DFT results

Calculations on B5PAsSb3 (space group R3m) (+0.75% biaxial strain parallel to (10-10)) with CHGNet 0.3.0 (machine-learned potential) yield an energy difference ΔE with respect to the unstrained lattice of 0.793 meV atom⁻¹ and an average of the two in-plane principal stresses (tension taken as positive) of 1.034 GPa.

Calculations on Al3PSb2 (space group I-4m2) (-4.5% biaxial strain in the (001) plane) with DFT (r2SCAN) yield an energy difference ΔE with respect to the unstrained lattice of 37.28 meV atom⁻¹ and an average of the two in-plane principal stresses (tension taken as positive) of -5.329 GPa.

Calculations on Al2SSe2 (space group Cc) (+2% biaxial strain in (010), no Poisson relaxation) with DFT (LDA) yield an energy difference ΔE with respect to the unstrained lattice of 4.483 meV atom⁻¹ and an average of the two in-plane principal stresses (tension taken as positive) of 1.582 GPa.

Calculations on ordered Al0.5Ga0.5N (space group R3m) (-0.8% biaxial strain parallel to (0001)) with PET-OMAD-S+D3(BJ) (machine-learned potential) yield an energy difference ΔE with respect to the unstrained lattice of 1.970 meV atom⁻¹ and an average of the two in-plane principal stresses (tension taken as positive) of -3.723 GPa.

Calculations on Ag3AuSe2 (space group R32) (uniaxially strained by +2% along [11-20]) with DFT (r2SCAN) yield an energy difference ΔE with respect to the unstrained lattice of 0.644 meV atom⁻¹ and a uniaxial stress σ (positive in tension) of 0.483 GPa.

Calculations on Ca3N2 (space group P-3m1) (+2.4% biaxial strain in (10-10), no Poisson relaxation) with DFT (PBEsol) yield an energy difference ΔE with respect to the unstrained lattice of 8.438 meV atom⁻¹ and an average of the two in-plane principal stresses (tension taken as positive) of 3.158 GPa.

Calculations on Li2O (space group P4_2/mnm) (+3% biaxial strain in (001), no Poisson relaxation) with PET-OMAD-S (machine-learned potential) yield an energy difference ΔE with respect to the unstrained lattice of 7.270 meV atom⁻¹ and an average of the two in-plane principal stresses (tension taken as positive) of 3.921 GPa.

Calculations on ordered Cs0.25K0.75H (space group I4/mmm) (+1.6% biaxial strain parallel to (001)) with DFT (PBEsol) yield an energy difference ΔE with respect to the unstrained lattice of 1.185 meV atom⁻¹ and an average of the two in-plane principal stresses (tension taken as positive) of 0.464 GPa.

Calculations on NaAg2InCl6 (space group R3) (-1.5% biaxial strain parallel to (0001)) with DFT (PBEsol) yield an energy difference ΔE with respect to the unstrained lattice of 1.545 meV atom⁻¹ and an average of the two in-plane principal stresses (tension taken as positive) of -0.688 GPa.

With r²SCAN+D3(BJ), we obtain for BiRhI6 (space group C2) (ε = -2.25% along [100], all other strain components zero) an energy difference ΔE with respect to the unstrained lattice of 1.788 meV atom⁻¹ and a uniaxial stress σ (positive in tension) of -0.677 GPa.

Calculations on MoNiAl2 (space group Fm-3m) (+3% biaxial strain parallel to (001)) with HSE03 (remark: doubtful) yield an energy difference ΔE with respect to the unstrained lattice of 19.65 meV atom⁻¹.

Calculations on zincblende ZnS (space group F-43m) (uniaxially strained by +3% along [110]) with Stillinger-Weber (force field) yield an energy difference ΔE with respect to the unstrained lattice of 3.452 meV atom⁻¹ and a uniaxial stress σ (positive in tension) of 1.992 GPa.

With DFT (r2SCAN), we obtain for rocksalt CdO (ε = -2.4% along [001], all other strain components zero) an energy difference ΔE with respect to the unstrained lattice of 5.687 meV atom⁻¹ and a uniaxial stress σ (positive in tension) of -6.124 GPa.

With r²SCAN+D3(BJ), we obtain for ordered Zr0.5Ti0.5S2 (space group P-3m1) (-2.25% biaxial strain parallel to (0001)) an energy difference ΔE with respect to the unstrained lattice of 12.64 meV atom⁻¹ and an average of the two in-plane principal stresses (tension taken as positive) of -4.283 GPa.

Calculations on InAl4Sb5 (space group Imm2) (-1.5% biaxial strain in the (001) plane) with PET-OMAD-S (machine-learned potential) yield an energy difference ΔE with respect to the unstrained lattice of 3.112 meV atom⁻¹ and an average of the two in-plane principal stresses (tension taken as positive) of -1.096 GPa.

Calculations on wurtzite ZnSe (-1.5% biaxial strain parallel to (10-10)) with Stillinger-Weber (force field) yield an energy difference ΔE with respect to the unstrained lattice of 3.407 meV atom⁻¹ and an average of the two in-plane principal stresses (tension taken as positive) of -1.625 GPa.

Calculations on wurtzite BP (space group P6_3mc) (uniaxially strained by -2.4% along [0001]) with DFT (PBEsol) yield an energy difference ΔE with respect to the unstrained lattice of 10.02 meV atom⁻¹ and a uniaxial stress σ (positive in tension) of -11.82 GPa.

With rev-vdW-DF2, we obtain for WMoS4 (space group P-6m2) (+3% biaxial strain in the (0001) plane) an energy difference ΔE with respect to the unstrained lattice of 26.70 meV atom⁻¹ and an average of the two in-plane principal stresses (tension taken as positive) of 7.580 GPa.

Calculations on ordered Cd0.8Hg0.2S0.2Se0.8 (space group R3m) (+1.6% biaxial strain in (0001), no Poisson relaxation) with DFT (PBEsol) yield an energy difference ΔE with respect to the unstrained lattice of 5.187 meV atom⁻¹ and an average of the two in-plane principal stresses (tension taken as positive) of 1.822 GPa.

With hybrid DFT (HSE06), we obtain for SnGeSi4 (space group P3m1) (uniaxially strained by -0.8% along [0001]) an energy difference ΔE with respect to the unstrained lattice of 0.739 meV atom⁻¹ and a uniaxial stress σ (positive in tension) of -1.313 GPa.

Calculations on Ta3Nb3As3Sb2P (space group C2) (-2.25% biaxial strain parallel to (001)) with hybrid DFT (HSE06) yield an energy difference ΔE with respect to the unstrained lattice of 24.65 meV atom⁻¹ and an average of the two in-plane principal stresses (tension taken as positive) of -10.12 GPa.

Calculations on In2BP3 (space group I-4m2) (-3.6% biaxial strain in (001), no Poisson relaxation) with DFT (PBEsol) yield an energy difference ΔE with respect to the unstrained lattice of 32.38 meV atom⁻¹ and an average of the two in-plane principal stresses (tension taken as positive) of -7.619 GPa.

Calculations on LaCu2Ga3 (space group P6/mmm) (-1.6% biaxial strain parallel to (10-10)) with r²SCAN+SOC (remark: doubtful) yield an energy difference ΔE with respect to the unstrained lattice of 4.958 meV atom⁻¹.

With DFT (LDA), we obtain for Al4N3P (space group P-43m) (+2.25% biaxial strain in (001), no Poisson relaxation) an energy difference ΔE with respect to the unstrained lattice of 13.15 meV atom⁻¹ and an average of the two in-plane principal stresses (tension taken as positive) of 7.461 GPa.